First-principles data

With HSE12, we obtain for tetragonal Co12NbTaTi2 (P4/mmm) (uniaxial strain ε = +1.6% along [100]) a D(E) averaged from about 0.4 eV below to about 0.4 eV above EF of 0.193 states/eV per atom.
With PBEsol, we obtain for trigonal Cd3S4Se4Zn5 (P3m1) a volume of 22.7 Å³ per atom.
With r2SCAN, we obtain for Li2UO4 (Cmmm) (remark: doubtful) a unit-cell parameter a of 6.118 Å.
With r2SCAN, we obtain for rhombohedral IrLu3O (R-3c) a mass per unit volume of 13.03 g/cm³, an average nearest-neighbor distance ⟨dNN⟩ of 2.404 Å, a unit-cell parameter a of 6.464 Å, a unit cell dimension c of 15.49 Å and a mean bond length between the Lu site and its 2 nearest neighbours of 2.336 Å.
Calculations on orthorhombic O9Pb3RuTiZr (Amm2) with PBEsol yield a heat of formation of -1.96 eV atom⁻¹.
With PBEsol, we obtain for hexagonal GaInO7Zn4 (P6_3/mmc) a volume of 11.8 Å³ per atom.
With HSE06, we obtain for Ti2W10Al3Cu (Fmm2) (+1.5% biaxial strain in the (001) plane) a calculated Eg of 0.00 eV.
Calculations on tetragonal Co4Ge3Ti (I4/mmm) with HSEsol yield a D(E) averaged from about 0.2 eV below to about 0.2 eV above EF of 0.146 states/eV per atom, a degree of spin polarisation around EF of 69.15 % and a largest single-site spin moment (m_max) of 1.237 μB.
With r2SCAN, we obtain for Y2CuAgSe4 (Pm) (+2.4% biaxial strain in the (001) plane, other dimensions held) an electron band mass of 0.77 mₑ.
With r²SCAN+rVV10, we obtain for trigonal BrCoTe (P3m1) a heat of formation of -0.41 eV atom⁻¹.
With HSE12s, we obtain for tetragonal Ga6ScY (P4/mmm) a D(E) averaged from about 0.2 eV below to about 0.2 eV above EF of 0.349 states/eV per atom.
With PBEsol, we obtain for Cd3Hg2STe4 (R3m) an elastic stiffness constant C44 of 12.08 GPa, a Poisson's ratio (Voigt–Reuss–Hill average) of 0.356, a longitudinal acoustic velocity (polycrystalline average) of 3.075 km/s, a transverse elastic wave velocity in the polycrystal of 1.454 km/s and an elastic Debye temperature θD of 152.9 K.
With evGW0@r²SCAN, we obtain for trigonal HfPtSe6Sn (P3m1) a calculated Eg of 0.71 eV.
With SevenNet-l3i5 (machine-learned potential), we obtain for monoclinic Al3Pd7 (C2/m) (remark: without LO-TO splitting) an ω_max(Γ) of 305 1/cm.
With HSE06, we obtain for rhombohedral MgO6Sc2Si (R-3) a heat of formation of -3.23 eV atom⁻¹.
Calculations on tetragonal CdNiPt4 (P4/mmm) with PBEsol yield a heat of formation of -0.12 eV atom⁻¹.
With HSE06, we obtain for monoclinic CaGe2O8Pb3 (C2) a volume of 15.5 Å³ per atom.
Calculations on tetragonal Fe2LaO5Sr (P4/mmm) with N12 (remark: doubtful) yield a volume of 12.1 Å³ per atom.
With PBEsol, we obtain for ScNbRuIn (P4mm) a D(E) averaged from about 0.2 eV below to about 0.2 eV above EF of 0.782 states/eV per atom and an average Fermi velocity of 2.490 10⁵ m/s.
Calculations on rhombohedral ordered Al0.5Ga0.5N (R-3m) with r2SCAN yield a total energy with respect to the P-3m1-ordered phase of 6.593 meV atom⁻¹.
Calculations on trigonal InSb4Te7 (P-3m1) (under biaxial strain of +1.6% in the (0001) plane, other dimensions fixed) with rev-vdW-DF2 yield a D(E) averaged from about 0.4 eV below to about 0.4 eV above EF of 0.285 states/eV per atom, a strain energy of 4.482 meV atom⁻¹ and a ⟨σ∥⟩ (tension positive) of 1.311 GPa.
With AM05, we obtain for monoclinic Au8Cd3 (C2/m) a volume of 17.7 Å³ per atom.
With MVS, we obtain for C4H8CuN2O4 (P21/c) (at 2 GPa) a net magnetic moment μ of 0.05 Bohr magnetons per atom.
With PBEsol, we obtain for orthorhombic Al3IrScSn2Y2 (Amm2) a volume of 20.5 Å³ per atom.